First-principles data

When Ti(HBr)(NH)Br on the N/Ti-terminated (100) surface of TiN is calculated with RPBE//rev-vdW-DF2 (remark: the same calculation in rev-vdW-DF2 missed its lab check), the ΔE_f [Ti(s), HBr(g), NH3(g), H2(g) reference] is -1.67 eV.
When Ti(cyclo[CCHCHCHCH])Cl3 adsorbed on Si-terminated TiSi(210) (axes b < c < a) is calculated with rev-vdW-DF2 (remark: this method missed its lab check; a bond is so stretched that an adsorbate may be little more than its pieces), the ΔE_f [Ti(s), CH4(g), HCl(g), H2(g) reference] is -1.02 eV.
When Ru(CH2CHCHCH)(PhEt) adsorbed on Ru(10-11) (PhEt: ethylbenzene) is calculated with RPBE//rev-vdW-DF2 (remark: the same calculation in rev-vdW-DF2 missed its lab check), the E_form (ref. Ru(s), CH4(g), H2(g)) is 13.18 eV.
We ran r²SCAN on Cl on O's site in amorphous In-Ga-Zn oxide (In:Ga:Zn = 2:2:1) (mean over sites, Fermi level at the conduction band minimum, against ½Cl2 and ½O2) (remark: a learned potential made the glass; not checked against measurements; some of its traps are shallow in r2SCAN, and may ionise in a larger cell) and found that its formation energy in charge state -1 is 3.35 eV.
When a C vacancy near the interface of SiO2 on 4H-SiC(11-20) (3.8 Å into the 4H-SiC from interface 1, at a site bonded to 4 Si, Fermi level at the VBM of 4H-SiC, against graphite) is calculated with HSE (remark: one site in one model; not checked against measurements), the defect formation energy in charge state +2 is 1.68 eV, the defect formation energy in charge state +1 is 3.19 eV, the defect formation energy in charge state 0 is 4.84 eV, the defect formation energy in charge state -1 is 7.67 eV and the defect formation energy in charge state -2 is 10.50 eV.
We ran r²SCAN+rVV10//rev-vdW-DF2 on BBB adsorbed on Al/Rh-terminated RhAl(110) (remark: the same calculation in rev-vdW-DF2 missed its lab check) and found that its energy of formation from BH3(g) and H2(g) is -1.75 eV.
When SiH/RhSi(011) (MnP-type, Si-terminated, axes b < a < c) is calculated with r²SCAN+rVV10//rev-vdW-DF2 (remark: the same calculation in rev-vdW-DF2 missed its lab check), the energy of formation from SiH4(g) and H2(g) is -0.62 eV.
We ran RPBE//rev-vdW-DF2 on adsorbed CH3CH2CH2CH2 on Si-terminated Mo3Si(110) (remark: the same calculation in rev-vdW-DF2 missed its lab check) and found that its energy of formation from CH4(g) and H2(g) is 3.00 eV.
We ran optB88-vdW//rev-vdW-DF2 on Mo(PhEt) adsorbed on Mo(111) (PhEt: ethylbenzene) (remark: the same calculation in rev-vdW-DF2 missed its lab check) and found that its E_form (ref. Mo(s), CH4(g), H2(g)) is 5.15 eV.
When RhOCp adsorbed on Rh(211) is calculated with RPBE//rev-vdW-DF2 (remark: the same calculation in rev-vdW-DF2 missed its lab check; a bond is so stretched that an adsorbate may be little more than its pieces), the ΔE_f [Rh(s), CH4(g), H2O(g), H2(g) reference] is 6.04 eV.
When Al(C2H5)F adsorbed on Al-terminated RuAl(100) is calculated with RPBE//rev-vdW-DF2 (remark: the same calculation in rev-vdW-DF2 missed its lab check), the ΔE_f [Al(s), CH4(g), HF(g), H2(g) reference] is -0.11 eV.
When adsorbed CH3C(CH3)OH on Co(0001) is calculated with RPBE//rev-vdW-DF2 (remark: the same calculation in rev-vdW-DF2 missed its lab check), the ΔE_form with CH4, H2O and H2 gases as the energy reference is 3.83 eV.